First-principles data

In4GeS4 in Pa-3 | hybrid DFT (HSE06) | total magnetic moment per atom 0.0 Bohr magnetons per atom
Ba4Mo3O12(AsO4) in C2 | DFT (r2SCAN) (remark: the magnetic order is undecided) | total magnetic moment per atom 0.0 Bohr magnetons per atom